Simulation summary

We ran r2SCAN on P at the Σ7 (321)[-111] symmetric tilt grain boundary in bcc W (1.06 solute atoms per nm²) (remark: this method missed its lab check) and found that its lowest segregation energy E_seg,min with respect to the most stable solute site in bulk W (negative if bound) is -2.62 eV.